DFT results

* BeP2 (P41212), (001) surface, film thickness 12.7 Å: DFT-HSE06 electron affinity 3.79 eV
* Sn2CdI6 (C2/m), nanosheet, 1L: DFT (LDA) electron affinity 4.13 eV